First-principles data

At the an index that was given by hand level, zinc-blende magnesium selenide (space group F-43m) (gap: HSE06, wavelength: 193, period: 100, width: 30, height: 150) (remark: with an index that was given by hand) shows a polarization extinction ratio (PER) of the wire grid at 193 nm of 31.8 dB, a TM transmittance of the wire-grid polarizer at 193 nm of 24 %, a 193 nm refractive index (RI) of the film of 2.74 and a k (film, λ = 193 nm) of 1.79.
According to Meep, on r2SCAN+rVV10 with the gap of HSE06, Heusler Fe2TiSi has a polarization extinction ratio (PER) of the wire grid at 193 nm of 22.6 dB and a TM transmittance of the wire-grid polarizer at 193 nm of 41 %.
According to Meep, on r2SCAN, Sc4Ag3Zn (space group P4/mmm) has a polarization extinction ratio (PER) of the wire grid at 193 nm of 22.8 dB and a TM transmittance of the wire-grid polarizer at 193 nm of 32 %.
According to Meep, on r2SCAN+rVV10 with the gap of G0W0@r2SCAN, Bi2OF4 (space group C2/c) (gap: G0W0, wavelength: 193, period: 100, width: 30, height: 150) has a polarization extinction ratio (PER) of the wire grid at 193 nm of 0.4 dB and a TM transmittance of the wire-grid polarizer at 193 nm of 94 %.
At the Meep, on r2SCAN+rVV10 with the gap of G0W0@r2SCAN level, ZnTe (space group F-43m) (gap: G0W0, wavelength: 193, period: 100, width: 30, height: 150) shows a polarization extinction ratio (PER) of the wire grid at 193 nm of 22.5 dB and a TM transmittance of the wire-grid polarizer at 193 nm of 33 %.
According to Meep, on r2SCAN+rVV10, Dy2GaSn (space group P2_1/m) has a polarization extinction ratio (PER) of the wire grid at 193 nm of 17.8 dB and a TM transmittance of the wire-grid polarizer at 193 nm of 32 %.
According to Meep, on r2SCAN with the gap of HSE06, AgAlTe2 (space group I-42d) has a polarization extinction ratio (PER) of the wire grid at 193 nm of 21.4 dB and a TM transmittance of the wire-grid polarizer at 193 nm of 30 %.
According to an index that was given by hand, orthorhombic calcium titanium oxide (gap: HSE06, wavelength: 193, period: 100, width: 30, height: 150) (remark: with an index that was given by hand) has a polarization extinction ratio (PER) of the wire grid at 193 nm of 29.2 dB, a TM transmittance of the wire-grid polarizer at 193 nm of 28 %, a 193 nm refractive index (RI) of the film of 1.96 and a k (film, λ = 193 nm) of 1.35.
At the Meep, on r2SCAN with the gap of HSE06 level, stannite CuZn2GaSe4 (space group I-42m) shows a polarization extinction ratio (PER) of the wire grid at 193 nm of 33.6 dB and a TM transmittance of the wire-grid polarizer at 193 nm of 21 %.
According to Meep, on r2SCAN, Ta8Fe (space group I4/mmm) (gap: HSE06, wavelength: 193, period: 100, width: 30, height: 150) has a polarization extinction ratio (PER) of the wire grid at 193 nm of 21.8 dB and a TM transmittance of the wire-grid polarizer at 193 nm of 41 %.
According to Meep, on r2SCAN, HoCd3Pb (space group Cmmm) has a polarization extinction ratio (PER) of the wire grid at 193 nm of 6.9 dB and a TM transmittance of the wire-grid polarizer at 193 nm of 25 %.
According to Meep, on r2SCAN+rVV10 with the gap of HSE06, ordered In0.75Al0.25As (space group P-43m) has a polarization extinction ratio (PER) of the wire grid at 193 nm of 20.1 dB and a TM transmittance of the wire-grid polarizer at 193 nm of 34 %.
At the Meep, on r2SCAN level, MgCuAl2 (space group Cmcm) shows a polarization extinction ratio (PER) of the wire grid at 193 nm of 5.0 dB and a TM transmittance of the wire-grid polarizer at 193 nm of 26 %.
At the Meep, on r2SCAN level, ordered In0.75Al0.25Sb (space group P-43m) shows a polarization extinction ratio (PER) of the wire grid at 193 nm of 9.1 dB and a TM transmittance of the wire-grid polarizer at 193 nm of 28 %.
According to Meep, on r2SCAN, FePd5 (space group Cmmm) has a polarization extinction ratio (PER) of the wire grid at 193 nm of 8.2 dB and a TM transmittance of the wire-grid polarizer at 193 nm of 22 %.
According to Meep, on PBEsol, Al5Se8 (space group F-43m) (gap: HSE06, wavelength: 193, period: 100, width: 30, height: 150) has a polarization extinction ratio (PER) of the wire grid at 193 nm of 27.1 dB and a TM transmittance of the wire-grid polarizer at 193 nm of 31 %.
According to Meep, on r2SCAN with the gap of HSE06, SrBiO3 (space group P21/c) has a polarization extinction ratio (PER) of the wire grid at 193 nm of 26.8 dB and a TM transmittance of the wire-grid polarizer at 193 nm of 31 %.
According to Meep, on r2SCAN+rVV10, TaNb4C4 (space group C2/m) has a polarization extinction ratio (PER) of the wire grid at 193 nm of 26.1 dB and a TM transmittance of the wire-grid polarizer at 193 nm of 30 %.
At the Meep, on r2SCAN level, Mg2Hg (space group Pnma) shows a polarization extinction ratio (PER) of the wire grid at 193 nm of -2.5 dB and a TM transmittance of the wire-grid polarizer at 193 nm of 21 %.
According to Meep, on r2SCAN+U with the gap of HSE06, MnSn2O6 (space group P4_2/mnm) has a polarization extinction ratio (PER) of the wire grid at 193 nm of 25.3 dB and a TM transmittance of the wire-grid polarizer at 193 nm of 30 %.
According to Meep, on r2SCAN+rVV10, ordered InTe0.75Se0.25 (space group P2/c) has a polarization extinction ratio (PER) of the wire grid at 193 nm of 9.8 dB and a TM transmittance of the wire-grid polarizer at 193 nm of 23 %.
At the Meep, on r2SCAN level, DyCu6O8Cl (space group Fm-3m) shows a polarization extinction ratio (PER) of the wire grid at 193 nm of 17.7 dB and a TM transmittance of the wire-grid polarizer at 193 nm of 37 %.
According to Meep, on r2SCAN with the gap of HSE06, ordered Ba0.75Sr0.25O (space group Pm-3m) has a polarization extinction ratio (PER) of the wire grid at 193 nm of 12.9 dB and a TM transmittance of the wire-grid polarizer at 193 nm of 48 %.
According to an index that was given by hand, GdNiGa3 (space group I4mm) (gap: HSE06, wavelength: 193, period: 100, width: 30, height: 150) (remark: with an index that was given by hand) has a polarization extinction ratio (PER) of the wire grid at 193 nm of 6.4 dB, a TM transmittance of the wire-grid polarizer at 193 nm of 27 %, a 193 nm refractive index (RI) of the film of 0.55 and a k (film, λ = 193 nm) of 2.10.